Computed values

According to HSE12s, Al3 Si3 Y2 (#47) (lattice parameters set to Y₂Ga₃Al₃ values) (remark: doubtful: the k-mesh, or the interpolation on it, may be too coarse) has a density of states within about 0.2 eV of the Fermi level of 0.450 states/eV per atom.
At the PBEsol level, Heusler TiNi₂Ga shows a density of states within about 0.2 eV of the Fermi level of 0.832 states/eV per atom and a mean Fermi velocity of 2.755 10⁵ m/s.
According to r²SCAN, In1 Mn1 (#123) has a density of states within about 0.2 eV of the Fermi level of 0.625 states/eV per atom, a mean Fermi velocity of 5.048 10⁵ m/s, a spin polarisation near the Fermi level of -43.34 % and a largest spin moment on one atom of 3.849 μB.
According to LDA, Ba2Au4ZnGaIn2 (C222) (-1% biaxial strain in the (001) plane) has a density of states within about 0.2 eV of the Fermi level of 0.568 states/eV per atom.
At the vdW-DF-cx level, ZnRh2In (Fm-3m) shows a density of states within about 0.2 eV of the Fermi level of 0.329 states/eV per atom.
At the PBEsol level, Al2 Cu4 Hf1 Sr1 (#187) shows a density of states within about 0.2 eV of the Fermi level of 0.484 states/eV per atom, a shear modulus (Hill average) of 43.16 GPa, a Young's modulus (Hill average) of 109.3 GPa, an elastic constant C11 of 179.9 GPa, an elastic constant C12 of 62.45 GPa and an elastic constant C13 of 41.74 GPa.
At the r²SCAN level, N1 Th1 (#225) (lattice parameters set to ScN values) shows a density of states within about 0.2 eV of the Fermi level of 0.360 states/eV per atom and a mean Fermi velocity of 10.19 10⁵ m/s.
At the HSE06 level, Ge1 Sb1 Te3 (#11) (at 1 GPa) (remark: doubtful) shows a density of states within about 0.2 eV of the Fermi level of 0.468 states/eV per atom.